Simulation summary

Task: estimate the HSE06 result for Al5As2Sb3 [I-4m2] ((001) plane strained biaxially by +2%, remaining dimensions unchanged).
Answer: theoretical band gap 1.38 eV

Task: estimate the PBEsol result for MoVFeAl [P4mm] (cell parameters taken from MoMnFeAl).
Answer: mean density of states in a window of roughly ±0.2 eV centred on E_F 0.984 states/eV per atom, mean Fermi velocity ⟨v_F⟩ 1.784 10⁵ m/s, DOS spin polarization near E_F -32.84 % and largest on-site spin moment 0.969 μB

Task: estimate the PBEsol+D3(BJ) result for KGeO6I [P312].
Answer: formation energy from the elements -1.27 eV/atom

Task: estimate the r2SCAN-L result for MgCN2 [I-4m2].
Answer: mean atomic volume 13.8 Å^3/atom

Q: What does rev-vdW-DF2 give for BaFeSO [P2_1/m]?
A: The net magnetization is 0.00 μB per atom.

Task: estimate the MS2 result for SrCa3O8 [P2] (remark: doubtful: it includes the strain energy of another functional's geometry).
Answer: energy relative to the composition-weighted average of SrO2 and CaO2 in their C2/c forms 14.03 meV/atom

Q: What does HSE06 give for WInO4 [Cmmm]?
A: The minimum optical phonon frequency ω_min at the Γ point (imaginary modes negative) is 97.63 1/cm.

Q: What does r2SCAN+SOC give for Y2PdTe [R3m]?
A: The formation energy from the elements is -1.19 eV/atom.

Task: estimate the HSE06 result for ScPd2In2 [P-3m1].
Answer: bulk modulus 104 GPa

Q: What does HISS give for KAuO [I4/mmm]?
A: The m_e* is 0.55 m0.

Task: estimate the PBEsol result for BaLa2TiO6 [C2/m].
Answer: minimum optical phonon frequency ω_min at the Γ point (imaginary modes negative) -77.59 1/cm, average electronic part of the relative permittivity 5.247 and directionally averaged long-wavelength refractive index 2.291

Task: estimate the PBEsol result for RuAl3 [Cmcm] (cell parameters taken from NiAl3).
Answer: mean density of states in a window of roughly ±0.2 eV centred on E_F 0.379 states/eV per atom

Q: What does PBE0 give for delafossite CuInO2 [R-3m] (+2.4% shear deformation between [0001] and [1-100])?
A: The theoretical band gap is 2.46 eV.

Task: estimate the PBEsol+DMFT result for MnPd8 [I4/mmm].
Answer: largest lasting magnetic moment of any d shell in the paramagnetic regime 4.179 μB and highest instantaneous on-site magnetic moment of the d electrons 4.249 μB

Task: estimate the HSE06 result for WTlOBr4 [C2/m].
Answer: mean density of states in a window of roughly ±0.4 eV centred on E_F 0.396 states/eV per atom

Task: estimate the r2SCAN+rVV10 result for ReSSe [P-3m1].
Answer: minimum optical phonon frequency ω_min at the Γ point (imaginary modes negative) 15.11 1/cm